First-principles data

formula; symmetry; system; method; remark; result
hafnium zirconium palladium sulfide (HfZrPdS₆); P1, triclinic; biaxial ε∥ = +2%, (010) plane; HSE06+D3; -; V/N 21.0 Å^3/atom
Fe8Pt6CoPd; P-1; -; hybrid DFT (HSE06); -; calculated Eg 0.00 eV
zinc cadmium selenide (ZnCdSe₄); P2₁/c, monoclinic; -; SCAN+rVV10; -; calculated smallest valence-to-conduction band gap at the same k-point 1.323 eV
Cu-Pd-Ti compound CuPdTi₂; Pm, monoclinic; -; DFT-PBEsol; -; V/N 14.4 Å^3/atom
Lu-Ag compound LuAg₅; C2/m, monoclinic; -; hybrid DFT (HSE06); -; Debye characteristic temperature from elastic data 189.2 K
scandium niobium oxide (ScNbO₄); I4₁/a, tetragonal; -; SCAN+rVV10; -; enthalpy of formation -3.46 eV atom⁻¹
Hf-Ta-Rh-Zn compound HfTa₂Rh₃Zn₆; Cmm2, orthorhombic; -; PET-OMat-S (machine-learned potential); -; V/N 15.6 Å^3/atom
A15 V3Sn; Pm-3n; -3.6% uniaxial strain along [111], other dimensions held; PET-MAD-S 1.6 (machine-learned potential); -; "E_strained − E_unstrained 14.43 meV atom⁻¹; uniaxial normal stress (compression negative) -8.899 GPa"
Pt₃S₄Se₄Ti; P3m1, trigonal; P = 1 GPa; r2SCAN+D3(BJ); -; density of states within about 0.4 eV of the Fermi energy 0.242 states/eV per atom
Hg-Pt-Pd compound HgPt₅Pd₂; I4/mmm, tetragonal; -; hybrid DFT (HSE06); -; calculated Eg 0.00 eV
BaLi₂O₄Si; I4̄2m, tetragonal; -; hybrid DFT (HSE06); doubtful; mh* (harmonic average over directions) 1.180 m₀
AuPd3; Cmmm; at 1.5 GPa; hybrid DFT (HSE06); -; V/N 15.5 Å^3/atom
C₃H₉ClPb; P2₁/m, monoclinic; P = 4 GPa; DFT (LDA); doubtful; mh* (harmonic average over directions) 1.792 m₀
InGa2Al3As6; P3m1; -; DFT-PBEsol; -; "C33 144.3 GPa; C44 29.51 GPa; Poisson's ratio (Hill) 0.271; HV (empirical estimate) 5.539 GPa; longitudinal wave speed cL in a polycrystal 5.046 km/s; isotropic aggregate VS 2.828 km/s"
CHfN₂Ti₃; P1, triclinic; -2.4% strain applied along the [100] axis; hybrid DFT (HSE06); -; "density of states within about 0.4 eV of the Fermi energy 0.243 states/eV per atom; E_strained − E_unstrained 7.359 meV atom⁻¹; uniaxial normal stress (compression negative) -8.696 GPa"
K2WCl4I2; I4/mmm; -; vdW-DF3-opt2; -; density of states within about 0.2 eV of the Fermi energy 1.084 states/eV per atom